Computed values

PBE predicts that Al4CdO8Zn (F-43m, #216) has a mean electron mass of 0.31 electron masses.